First-principles data

Within PBEsol, a free-standing 2D crystal of MgI₂ is found to have a unit-cell edge length a of 4.127 Å, an average nearest-neighbor distance of 2.909 Å, a geometric thickness (center to center of the outermost atoms) of 3.337 Å, a minimum distance from I to its nearest neighbors of 2.909 Å and a longest center-to-vertex distance in the I coordination polyhedron of 2.909 Å.
AlBNAs [P-6m2] was studied in rVV10 (remark: doubtful: it relaxed to a cell whose proportions differ from the given one's by over 8%), where its elastic stiffness coefficient c13 equals 1.52 GPa, its elastic stiffness coefficient c33 equals 25.68 GPa, its elastic stiffness coefficient c44 equals 6.24 GPa and its Voigt-Reuss-Hill Poisson ratio ν_VRH equals 0.248.
NbBa₂YO₆ [P4/mmm] was studied in PBE (remark: doubtful: the gap is so narrow that the bands may be inverted), where its mh* (harmonic average over directions) equals 0.729 m_e.
ordered W₀.₂₅Mo₀.₇₅S₁.₅Se₀.₅ [Pm] (-1% axial strain in the [010] direction) was studied in PBE0@PBE, where its calculated band-gap energy equals 2.03 eV.
Within PET-OMat-S (machine-learned potential), W₄Ta₂CN₅ [P3m1] is found to have a ΔHf of -0.42 eV per atom.
RhLi [P-6m2] was studied in PBE, where its mean density of states in a window of roughly ±0.2 eV centred on EF equals 0.886 states/eV per atom, its ħω_p (directional average) equals 6.991 eV, its Drude ħω_p (ab-plane component) equals 8.547 eV, its ⟨ρλ⟩ (orientational average) equals 7.382 10⁻¹⁶ Ω m², its in-plane ρλ product equals 4.942 10⁻¹⁶ Ω m² and its out-of-plane (c-axis) ρλ product equals 581.9 10⁻¹⁶ Ω m².
MnSeTe [P2₁/c] (-2.4% axial strain in the [001] direction) was studied in PBEsol, where its mean density of states in a window of roughly ±0.4 eV centred on EF equals 0.719 states/eV per atom, its spin polarisation near the Fermi level equals 5.85 %, its maximum local spin moment equals 2.971 μ_B and its longitudinal stress in uniaxial tension (+) or compression (−) equals -4.169 GPa.
WHfS₅ [Pmn2₁] (pressure: 2.5 GPa) was studied in LDA, where its V/N equals 24.0 Å³ per atom.
Zr₃PbO₄F₆ [Fm-3m] (pressure: 8 GPa) was studied in HSE06@PBE, where its calculated minimum direct energy gap equals 4.875 eV.
ordered Sc₀.₈Ga₀.₂N [R-3m] was studied in LDA, where its V/N equals 10.6 Å³ per atom.
Within PBEsol, ZrS2 [P21/c] (+1.5% uniaxial strain along [001], other dimensions held) is found to have a mh* (harmonic average over directions) of 0.419 m_e, an E_strained − E_unstrained of 1.232 meV per atom and a longitudinal stress in uniaxial tension (+) or compression (−) of 1.498 GPa.
Within PET-OMAD-S (machine-learned potential), MoZrC₂ [P4/mmm] (+1.5% axial strain in the [001] direction) is found to have a V/N of 11.4 Å³ per atom.